strontium neodymium tantalum oxide Sr2NdTaO6 [P21/c], antisite tantalum on the neodymium sublattice (TaNd) / r2SCAN with HSE06 band edges / emission FWHM at 300 K for hole capture in charge state +1 0.72 eV
C6H6CdN10O2S [P-1] / r2SCAN+rVV10 / E_exf per unit area 14.6 meV/Å² / energy cost per atom of exfoliating a layer 19 meV per atom / ionisation energy of the monolayer 5.55 eV / electron affinity (EA) of a single layer 2.31 eV
Ru2SeS3 [P21], (100) surface, 2 S termination above Ru, from the bulk band edges / HSE / electron affinity χ 4.40 eV
monoclinic hafnia [P21/c], vacancy-aluminum pair (VO–AlHf) / PBE0 (remark: at or just beyond a band edge in HSE06) / (3-/2-) CTL above the VBM 6.19 eV / (3-/2-) CTL below the CBM 0.26 eV